* SrPd$_2$Al$_9$ [I4$_1$/amd]: r2SCAN ΔE$_f$ -0.43 eV per atom
* ScVAu$_4$ [P4/mmm]: r2SCAN ΔE$_f$ -0.52 eV per atom
* quadruple perovskite Fe4Cu3ErO12: r²SCAN+U ΔE$_f$ -1.57 eV per atom
* Ca2Co7 [R-3m]: r2SCAN ΔE$_f$ 0.10 eV per atom
* VCr2B2 [P4/mbm]: r2SCAN ΔE$_f$ -0.45 eV per atom
* K$_2$Cr$_3$Cl$_2$F$_6$ [P2$_1$/c]: r²SCAN+U ΔE$_f$ -2.57 eV per atom
* Gd$_3$Ru [Pnma]: r2SCAN ΔE$_f$ -0.23 eV per atom
* Cu$_2$FeScO$_4$ [P$\bar{3}$m1]: r²SCAN+U ΔE$_f$ -1.95 eV per atom
* SrCoRuSi2 [I-4m2]: r2SCAN ΔE$_f$ -0.59 eV per atom
* Rb$_3$BiNp$_2$O$_9$ [P$\bar{3}$m1]: r2SCAN ΔE$_f$ -2.52 eV per atom
* Sr$_2$Pd$_3$Al$_5$ [Ibam]: r2SCAN ΔE$_f$ -0.66 eV per atom
* HfZr$_3$Co$_8$ [R3m]: r2SCAN ΔE$_f$ -0.23 eV per atom
* TiNiPd$_6$ [P4/mmm]: r2SCAN ΔE$_f$ -0.34 eV per atom
* C$_6$H$_5$IN$_2$O$_2$ [P$\bar{1}$]: r²SCAN+rVV10 ΔE$_f$ -0.07 eV per atom
* YTa$_2$Ru$_3$ [P4/mmm]: r2SCAN ΔE$_f$ -0.46 eV per atom
* Sr$_3$Hf$_2$VO$_9$ [C2/m]: r²SCAN+U ΔE$_f$ -3.44 eV per atom
* Hf$_4$SiC$_2$Sb [P$\bar{6}$m2]: r2SCAN ΔE$_f$ -0.82 eV per atom
* Y$_4$PtTe$_3$ [Cmmm]: r²SCAN+rVV10 ΔE$_f$ -1.51 eV per atom
* LiIn2PuI6 [R3]: r²SCAN+U ΔE$_f$ -1.06 eV per atom
* Sr$_2$CoIn$_3$ [P6$_3$/mmc]: r2SCAN ΔE$_f$ -0.28 eV per atom
* La$_3$TiN$_4$ [Pmn2$_1$]: r2SCAN ΔE$_f$ -1.54 eV per atom
* Sc4Pd2Zn [R-3m]: r2SCAN ΔE$_f$ -0.58 eV per atom
* Ba$_4$NpHf$_3$O$_{12}$ [Im$\bar{3}$m]: r²SCAN+U ΔE$_f$ -3.64 eV per atom
* Ag5Au [Amm2]: r2SCAN ΔE$_f$ -0.03 eV per atom